First-principles data

compound, space group, case, method, result
Rh7Pd, Fm-3m, "Zn on the Pd site (Zn_Pd), substituted fraction x = 1/4", r2SCAN meta-GGA, substitution energy -1.0 eV
InAlAsSb (110), Pmn21, slab thickness = 11.2 Å, r2SCAN meta-GGA, γ_surf 0.5 J m⁻²